Computed values

TiTaMo$_{4}$ [No. 65]; r2SCAN meta-GGA (remark: metallic, and in good metals electrons carry most of the heat); electronic thermal conductivity LσT at room temperature (Wiedemann–Franz) 120 W m-1 K-1; bulk modulus divided by modulus of rigidity 2.16; v$_{l}$ 5.91 km/s; shear sound velocity 3.16 km/s; average sound velocity 3.53 km/s; Debye temperature 417 K; minimum lattice thermal conductivity κ$_{min}$ 1.1 W m-1 K-1
Ti$_{4}$C$_{2}$S [No. 63]; r2SCAN meta-GGA; average Bader volume per Ti atom 9.8 Å³; average Bader volume per C atom 13.6 Å³; average Bader volume per S atom 19.8 Å³
Ag7Zn3 [C2/m]; r2SCAN meta-GGA; interband contribution to ε$_{2}$ at 0.5 eV 91; interband contribution to ε$_{2}$ at 0.75 eV 24; interband contribution to ε$_{2}$ at 1 eV 10; interband contribution to ε$_{2}$ at 1.25 eV 6.1; interband contribution to ε$_{2}$ at 1.5 eV 3.9; interband contribution to ε$_{2}$ at 2 eV 3.1
BaZnZr$_{2}$N$_{4}$ [No. 63]; r2SCAN meta-GGA; elastic tensor component C$_{11}$ 343 GPa; elastic tensor component C$_{12}$ 80.4 GPa; elastic tensor component C$_{13}$ 81.1 GPa; elastic tensor component C$_{22}$ 324 GPa; elastic tensor component C$_{23}$ 89.3 GPa; elastic tensor component C$_{33}$ 296 GPa
C$_{12}$H$_{14}$CuF$_{3}$O$_{2}$ [No. 2]; r2SCAN+rVV10; average Bader volume per Cu atom 14.2 Å³; average Bader volume per H atom 6.7 Å³; average Bader volume per C atom 9.8 Å³; average Bader volume per O atom 15.3 Å³; average Bader volume per F atom 14.3 Å³
La$_{3}$CuGa$_{3}$ [No. 12]; r2SCAN meta-GGA; zz component of the Cu electric-field-gradient tensor in its principal axis system 5.33 ×10²¹ V/m²; EFG asymmetry parameter η at the Cu site 0.26; magnitude of e²qQ/h at the Cu site 28.4 MHz; highest nuclear quadrupole resonance frequency of copper 14.4 MHz
NaPaPuS4 [Imma]; HSE06 hybrid DFT; computed band gap E$_{g}$ 1.63 eV
Cs$_{3}$SrZn$_{2}$F$_{9}$ [No. 164]; HSE06 hybrid DFT; computed band gap E$_{g}$ 7.29 eV
BaLa$_{2}$BeO$_{5}$ [No. 14]; r2SCAN meta-GGA; computed smallest direct gap 4.43 eV
Ta3Sb [P4/mmm]; r2SCAN meta-GGA; Ta 5d projected DOS at the Fermi level (states/eV per Ta atom) 0.58; Sb 5s projected DOS at the Fermi level (states/eV per Sb atom) 0.025; Sb 5p projected DOS at the Fermi level (states/eV per Sb atom) 0.073
Pb4VSb3O13 [Cm]; r2SCAN+U; volume per atom 13.8 Å^3/atom
C$_{7}$H$_{11}$NO$_{4}$S [No. 2]; r2SCAN+rVV10; linear pressure coefficient of E$_{g}$ -88.9 meV/GPa; computed hydrostatic deformation potential of the gap (dE_g/dlnV) 1.27 eV; computed rate of change of the minimum vertical gap with the natural logarithm of volume 1.27 eV; hydrostatic bulk modulus 14.2 GPa
KPaO$_{2}$Se [No. 99]; r2SCAN shifted to the HSE06 gap; direct optical absorption onset E$_{onset}$ at 1 μm⁻¹ 3.62 eV; computed absorption onset energy minus bandgap 0.63 eV; direct optical absorption onset E$_{onset}$ at 10 μm⁻¹ 3.71 eV; direct-transition absorption coefficient α(589 nm) 0.00 per μm; theoretical maximum power conversion efficiency of a 0.5 μm thick solar cell from direct absorption 0.9 %
CsRbWS$_{4}$ [No. 11]; r2SCAN+rVV10; formation energy per atom -1.19 eV per atom
Sr$_{2}$Ir$_{3}$PdAs$_{4}$ [No. 115]; r2SCAN meta-GGA (remark: metallic, and in good metals electrons carry most of the heat); bulk modulus divided by modulus of rigidity 3.26; v$_{l}$ 4.23 km/s; shear sound velocity 1.97 km/s; average sound velocity 2.22 km/s; Debye temperature 247 K; minimum lattice thermal conductivity κ$_{min}$ 0.64 W m-1 K-1
LiMn$_{2}$Cl$_{6}$ [No. 1]; r2SCAN+U; E$_{hull}$ 37 meV atom⁻¹; D$_{calc}$ 2.76 g/cm^3
TlZnInCl$_{6}$ [No. 149]; r2SCAN+rVV10; density-of-states mass of conduction electrons 2.9 mₑ; conduction band effective density of states N$_{c}$ at room temperature 1.2e+20 cm⁻³; energy separation to the next conduction band 0.91 eV; hole mass 0.83 mₑ; hole density-of-states effective mass 1.4 mₑ; effective valence band density of states (300 K) 4e+19 cm⁻³
Zr$_{6}$RhAu$_{5}$ [No. 12]; r2SCAN meta-GGA; d$_{NN}$(Zr–Rh) 2.82 Å; d$_{NN}$(Zr–Au) 2.87 Å
Sc$_{3}$Al$_{2}$Ge$_{4}$ [No. 12]; r2SCAN meta-GGA; volume per atom 18.8 Å^3/atom
YSc4Rh5 [P4/mmm]; r2SCAN meta-GGA; d$_{NN}$(Sc–Rh) 2.76 Å; d$_{NN}$(Y–Rh) 2.94 Å
Ca4AgZn3 [R-3m]; r2SCAN meta-GGA; reflectivity (450 nm) 48 %; reflectivity (550 nm) 45 %; reflectivity (633 nm) 51 %; reflectivity (650 nm) 60 %
Sc3Au2In2 [Cmmm]; r2SCAN meta-GGA; DOS at the Fermi level 0.52 per eV per atom
ULi2K2Se4 [C2/m, No. 12]; r2SCAN+rVV10 shifted to the HSE06 gap; zero-frequency electronic refractive index 2.13; electronic part of the relative permittivity (ε$_{el}$) 4.53; index of refraction at 589 nm 2.23; long-wavelength birefringence 0.155; 589 nm birefringence 0.235; direct optical absorption onset E$_{onset}$ at 1 μm⁻¹ 2.71 eV
Tl2HAsO4 [P1]; r2SCAN meta-GGA; in-plane effective electron mass m*$_{e}$,∥ 0.47 mₑ; density-of-states mass of conduction electrons 0.71 mₑ; conduction band effective density of states N$_{c}$ at room temperature 1.5e+19 cm⁻³; energy separation to the next conduction band 2.00 eV; hole mass 0.92 mₑ; in-plane effective mass of holes 1.2 mₑ